First-principles data

The (01-12) surface of rhombohedral Ag<sub>24</sub>S<sub>8</sub>ClF<sub>7</sub> (R3, no. 146) was studied in DFT-r2SCAN (remark: perhaps lowered by a distortion), where its surface energy per unit area equals 0.31 J/m2.
The (121) surface of tetragonal ZnCdGe<sub>2</sub>As<sub>4</sub> (I-4, no. 82) was studied in r2SCAN+rVV10, where its surface energy per unit area equals 0.79 J/m2.
The (001) surface of monoclinic Mn<sub>3</sub>LiO<sub>6</sub> (Cm, no. 8) was studied in DFT-r2SCAN (remark: may be polar), where its surface energy per unit area equals 1.01 J/m2.
The (120) surface of triclinic Ni<sub>5</sub>Na<sub>4</sub>O<sub>10</sub> (P-1, no. 2) was studied in r2SCAN+U, where its surface energy per unit area equals 0.69 J/m2.
Within DFT-r2SCAN, the (11-26) surface of PuNi3-type Ir<sub>3</sub>Y is found to have a surface energy per unit area of 2.15 J/m2.
The (100) surface of cubic W<sub>13</sub>Ti<sub>3</sub> (Pm-3m, no. 221) was studied in DFT-r2SCAN, where its surface energy per unit area equals 3.82 J/m2.
The (001) surface of tetragonal ZnCuAgSiTe<sub>4</sub> (I-4, no. 82) was studied in r2SCAN+rVV10 (remark: may be polar), where its surface energy per unit area equals 0.97 J/m2.
Within DFT-r2SCAN, the (10-12) surface of TiIr3Al2 (P-3m1) is found to have a surface energy per unit area of 1.83 J/m2.
Within DFT-r2SCAN, the (011) surface of monoclinic WCa<sub>3</sub>O<sub>6</sub> (P2<sub>1</sub>/c, no. 14) is found to have a surface energy per unit area of 1.23 J/m2.
The (104) surface of orthorhombic BeMo<sub>2</sub>B (Amm2, no. 38) was studied in DFT-r2SCAN, where its surface energy per unit area equals 3.48 J/m2.
Within DFT-PBEsol, the (11-21) surface of hexagonal Y<sub>2</sub>Ge (P-62m, no. 189) is found to have a surface energy per unit area of 1.12 J/m2.
The (10-13) surface of trigonal NbTiC (P3m1, no. 156) was studied in DFT-r2SCAN, where its surface energy per unit area equals 2.39 J/m2.
Within r2SCAN+rVV10, the (001) surface of monoclinic IrIn<sub>31</sub>Te<sub>16</sub>Se<sub>32</sub> (Cm, no. 8) is found to have a surface energy per unit area of 0.46 J/m2.
The (0001) surface of hexagonal Ni<sub>2</sub>Th (P6/mmm, no. 191) (treated as non-magnetic) was studied in DFT-PBEsol, where its surface energy per unit area equals 1.74 J/m2.
The (101) surface of orthorhombic RhHfSi (Pnma, no. 62) was studied in DFT-r2SCAN, where its surface energy per unit area equals 2.27 J/m2.
Within DFT-r2SCAN, the (111) surface of tetragonal UB<sub>4</sub> (P4/mbm, no. 127) is found to have a surface energy per unit area of 2.30 J/m2.
The (210) surface of Th2CI3 (Pbcn) was studied in r2SCAN+D4, where its surface energy per unit area equals 0.16 J/m2.
Within DFT-r2SCAN, the (10-14) surface of ilmenite-type ZnTiO3 (R-3) is found to have a surface energy per unit area of 0.91 J/m2.
The (114) surface of orthorhombic MgSb<sub>2</sub> (Immm, no. 71) was studied in r2SCAN+rVV10, where its surface energy per unit area equals 0.51 J/m2.
Within DFT-r2SCAN, the (20-21) surface of Laves phase Ni<sub>3</sub>Ti<sub>2</sub>Si is found to have a surface energy per unit area of 2.43 J/m2.
The (101) surface of II-Nb<sub>2</sub>Ni<sub>4</sub>O<sub>9</sub> was studied in r2SCAN+rVV10, where its surface energy per unit area equals 1.60 J/m2.
The (31-1) surface of monoclinic CuHf<sub>2</sub>Si<sub>2</sub> (C2/m, no. 12) was studied in DFT-r2SCAN, where its surface energy per unit area equals 1.97 J/m2.
The (010) surface of orthorhombic CuSe<sub>2</sub> was studied in DFT-r2SCAN, where its surface energy per unit area equals 0.23 J/m2.
Within DFT-r2SCAN, the (0001) surface of trigonal SnNb<sub>5</sub> (P-3m1, no. 164) is found to have a surface energy per unit area of 2.02 J/m2.
Within DFT-r2SCAN, the (10-14) surface of rhombohedral Ag<sub>4</sub>Pd<sub>3</sub> (R-3m, no. 166) is found to have a surface energy per unit area of 1.23 J/m2.
The (110) surface of LiTiIrAl (F-43m) was studied in DFT-r2SCAN, where its surface energy per unit area equals 1.90 J/m2.
The (130) surface of orthorhombic AlZr<sub>4</sub>N<sub>2</sub> (Cmcm, no. 63) was studied in r2SCAN+rVV10, where its surface energy per unit area equals 1.93 J/m2.
The (010) surface of wolframite-type MoMnO<sub>4</sub> was studied in r2SCAN+U+rVV10, where its surface energy per unit area equals 0.68 J/m2.
Within DFT-r2SCAN, the (113) surface of ScMnPt6 (P4/mmm) is found to have a surface energy per unit area of 1.99 J/m2.
Within r2SCAN+rVV10, the (010) surface of monoclinic Sn<sub>2</sub>P<sub>2</sub>Se<sub>6</sub> (Pc, no. 7) is found to have a surface energy per unit area of 0.25 J/m2.
Within DFT-PBEsol, the (110) surface of MoB-type WB is found to have a surface energy per unit area of 2.77 J/m2.
The (010) surface of monoclinic SnMg<sub>3</sub>Cs<sub>2</sub>P<sub>4</sub> (Cm, no. 8) was studied in DFT-r2SCAN, where its surface energy per unit area equals 0.53 J/m2.